Simulation summary

formula	space group	case	method	result
orthorhombic SnBrCl	No. 62	conduction electrons	r2SCAN with spin–orbit coupling	thermopower at 900 K for a doping level of 1e+18 cm⁻³ -672 μV K⁻¹; thermopower at 900 K for a doping level of 1e+19 cm⁻³ -474 μV K⁻¹; thermopower at 900 K for a doping level of 1e+20 cm⁻³ -277 μV K⁻¹; thermopower at 900 K for a doping level of 1e+21 cm⁻³ -99 μV K⁻¹
orthorhombic In₂TiO₅	No. 62	conduction electrons	r2SCAN with spin–orbit coupling	thermopower at 900 K for a doping level of 1e+18 cm⁻³ -492 μV K⁻¹; thermopower at 900 K for a doping level of 1e+19 cm⁻³ -297 μV K⁻¹; thermopower at 900 K for a doping level of 1e+20 cm⁻³ -124 μV K⁻¹
orthorhombic LaGaOSe₂	No. 29	conduction electrons	HSE06 with spin–orbit coupling	thermopower at 900 K for a doping level of 1e+18 cm⁻³ -642 μV K⁻¹; thermopower at 900 K for a doping level of 1e+19 cm⁻³ -444 μV K⁻¹; thermopower at 900 K for a doping level of 1e+20 cm⁻³ -250 μV K⁻¹; thermopower at 900 K for a doping level of 1e+21 cm⁻³ -102 μV K⁻¹
orthorhombic C₃H₄AgN₃	No. 33	conduction electrons	r2SCAN with spin–orbit coupling	thermopower at 900 K for a doping level of 1e+18 cm⁻³ -729 μV K⁻¹; thermopower at 900 K for a doping level of 1e+19 cm⁻³ -531 μV K⁻¹; thermopower at 900 K for a doping level of 1e+20 cm⁻³ -336 μV K⁻¹; thermopower at 900 K for a doping level of 1e+21 cm⁻³ -153 μV K⁻¹